First-principles data

With r²SCAN+SOC, we obtain for Ti4BN2 (space group #63) a near-Fermi-level density of states (DOS, window half-width ≈ 0.4 eV) of 0.437 states/eV per atom.
Calculations on intermetallic CaLa2Ru (space group #12) with HSE yield a near-Fermi-level density of states (DOS, window half-width ≈ 0.4 eV) of 0.619 states/eV per atom.
With DFT-LDA, we obtain for Ti-site In (InTi) in B2 TiCo (1 in every 16 substituted) a near-Fermi-level density of states (DOS, window half-width ≈ 0.4 eV) of 1.269 states/eV per atom, a spin polarisation near the Fermi level of 4.27 %, a net spin magnetization integrated over the cell of 5.607 μ_B and a max. atomic spin moment ms of 0.518 μ_B.
Calculations on In-site Ge (GeIn) (9-fold site) in lanthanum indium oxide La5In3O (space group #69) (1 in every 12 substituted) with r²SCAN (remark: doubtful: the average over energy may be far from the value at the Fermi level itself, and can even change the other way) yield a near-Fermi-level density of states (DOS, window half-width ≈ 0.4 eV) of 0.848 states/eV per atom.
With HISS, we obtain for a neutral Se interstitial in Hf5S3Se5Te2 (space group P3m1) (45-atom cell) a near-Fermi-level density of states (DOS, window half-width ≈ 0.4 eV) of 0.166 states/eV per atom.
With vdW-DF-cx, we obtain for intermetallic Pt2AuAg3 (space group #164) a near-Fermi-level density of states (DOS, window half-width ≈ 0.4 eV) of 0.378 states/eV per atom.
Calculations on Mn-site Re (ReMn) (8-fold site) in intermetallic Mn3Al4 (space group #139) (1 in every 15 substituted) with r²SCAN (remark: doubtful: the cells may be in different spin or electronic states, so their differences needn't come from the stated change) yield a near-Fermi-level density of states (DOS, window half-width ≈ 0.4 eV) of 0.483 states/eV per atom, a spin polarisation near the Fermi level of -23.54 % and a net spin magnetization integrated over the cell of 42.76 μ_B.
Calculations on a neutral H interstitial in Zr3C2 (space group R-3m) (35-atom cell) with rev-vdW-DF2 yield a near-Fermi-level density of states (DOS, window half-width ≈ 0.4 eV) of 0.528 states/eV per atom.
Calculations on Zr-site Ta (TaZr) in zirconium molybdenum nitride Zr3Mo3N4 (space group #155) (1 in every 12 substituted) with r²SCAN+SOC yield a near-Fermi-level density of states (DOS, window half-width ≈ 0.4 eV) of 0.492 states/eV per atom.
With BEEF-vdW, we obtain for S-site Cl (ClS) (next to 1 Ti) in Ti2Sn3S6Se4 (space group #2) (1 in every 12 substituted) a near-Fermi-level density of states (DOS, window half-width ≈ 0.4 eV) of 0.168 states/eV per atom.
Calculations on S substituting for Se (site 1 of 2) in Y4AsSe3 (space group I4/mmm) (1 in 12) with SOGGA11 yield a near-Fermi-level density of states (DOS, window half-width ≈ 0.4 eV) of 0.418 states/eV per atom.
Calculations on Ti-site Zr (ZrTi) (3-fold site) in Ti3C2Si (space group #194) (1 in every 24 substituted) with r²SCAN yield a near-Fermi-level density of states (DOS, window half-width ≈ 0.4 eV) of 0.301 states/eV per atom.